## Ba₄AuN (Cmcm, #63)
r2SCAN results
orbital-resolved DOS at E_F for Ba 5d (eV⁻¹ per Ba atom): 0.59
orbital-resolved DOS at E_F for Au 5d (eV⁻¹ per Au atom): 0.025
orbital-resolved DOS at E_F for N 2p (eV⁻¹ per N atom): 0.11

## KBeMnSe₃ (Cmcm, #63)
r2SCAN results
Fermi-level density of states: 0.26 per eV per atom

## Nb₄W₂Ga₃C₃ (C2/c, #15)
r2SCAN results
Fermi-level density of states: 0.39 per eV per atom

## CaRu₂Si₂ (Fddd, #70)
r2SCAN results
formation enthalpy: -0.75 eV atom⁻¹

## Cs₂SrSn₂Se₄ (C2/m, #12)
r2SCAN+rVV10 results
energy offset between the first and second valence bands: 1.00 eV

## antifluorite dipotassium hexabromorhenate
HSE06 results
calculated minimum direct energy gap: 2.77 eV

## Zn₂In₃Ga₄ (P1̄, #2)
r2SCAN results
plasma frequency ω_p: 7.39 eV
r.m.s. Fermi speed: 11.6 ×10⁵ m/s
ρλ: 10.9 ×10⁻¹⁶ Ω m²
smallest principal plasma frequency: 6.13 eV
maximum plasma frequency: 8.56 eV
ρλ product along the best axis: 8.61 ×10⁻¹⁶ Ω m²

## RbKSnS3 (P-1)
r2SCAN with spin–orbit coupling results
spin-splitting energy ΔE (VB): 0.00 meV
VB spin-splitting coefficient α: 0.00 eV Å
spin splitting of the conduction band: 0.00 meV
spin-splitting parameter α of the conduction band: 0.00 eV Å